DFT results

According to PBEsol ΔSCF on r²SCAN+rVV10 geometries, a surface Zr atom (bonded to 6 O, and to S of the adsorbate; 1.1 Å below the adsorbate-free surface's top heavy atom) beside intact adsorbed BuSH on bare monoclinic ZrO2(-111) (coverage 0.75 per nm²) (remark: its lab check passed, but had no case like this; its calibration, in a metal, may not carry over; at best metastable, as a reacted form is lower; less sure for a transition metal in a compound) has a core-level Zr 3d5/2 binding energy (from the vacuum level of the adsorbate-free surface, calibrated to one measured line) of 186.48 eV.